DFT results

At the r²SCAN+rVV10 level, orthorhombic calcium zirconium trioxide in Pnma, no. 62 (at the lattice parameters of CrZrO$_3$) shows a calculated bandgap of 4.10 eV.